TiWGe₂Si₂ [C2] by MACE-MPA-0 (machine-learned potential) => enthalpy of formation -0.3 eV atom⁻¹
Pt₂Pd₂GeSi₃ [Pm], substitutional Ga on the Ge site (Ga_{Ge}), 1 in 4 by PBEsol => cell parameter a 5.592 Å, unit-cell parameter b 3.562 Å, c lattice constant 6.028 Å, avg. dopant–NN distance (8 neighbors) 2.638 Å, lattice volume change on a per-atom basis -0.265 %
GeSiN2O [Cm] by PBE => enthalpy of formation -1.0 eV atom⁻¹
TiMo₇N₈ [P3m1], substitutional P on the N site (P_{N}) (site 2 of 4), 1 in 16 by PBEsol => density of states within about 0.4 eV of the Fermi energy 0.436 states/eV per atom
BaAu₂PbO₄ [C2/m], (0 1 0) facet, 5.7 Å film by revPBE => work function Φ 4.2 eV
InGaS2 [P-3m1], sheet, 2 layers by PBE+D3(BJ) => cleavage energy 0.3 J m-2
ZrSnS4 [P2/m], sheet, 2 layers by r2SCANh => electron affinity χ 6.2 eV
MgInAlO4 [R3m], (11-20) surface, 6.6 Å film by PBEsol => surface energy per unit area 1.3 J m-2
2H delafossite silver aluminum oxide, (11-20) facet, 5.8 Å film by HSE06@PBE => electron affinity χ 3.5 eV
SnSi₂C₃ [P3m1], neutral Si vacancy defect (Vac_{Si}) (site 2 of 2), 24-atom cell, from the pure elements by PW91 => E_f 6.2 eV
Na₂CuInP₂ [P-4m2], (0 0 1) facet, 7.1 Å film by LDA => E_vac − E_VBM 2.5 eV
ThP₂ [Pnma] by PBEsol => cell parameter a 7.098 Å, unit-cell parameter b 3.807 Å, c lattice constant 9.352 Å, ρ_calc 7.727 g/cm3, nearest-neighbor distance averaged over all atoms 2.731 Å, average distance between Th and its 9 nearest neighbours 2.959 Å